At the r2SCAN with HSE06's shift level, amorphous Ge30S30Sb32Sn8 (remark: a learned potential made the glass) shows a refractive index (1550 nm) of 4.834.
According to r2SCAN with HSE06's shift, amorphous As6Ga9Se49Si36 (remark: a learned potential made the glass) has a refractive index (1550 nm) of 2.568.
According to r2SCAN with HSE06's shift, amorphous Ge34S34Se24Si8 (remark: a learned potential made the glass) has a refractive index (1550 nm) of 2.570.
At the r2SCAN with HSE06's shift level, amorphous As6Ge45Se49 (remark: a learned potential made the glass) shows a refractive index (1550 nm) of 3.412.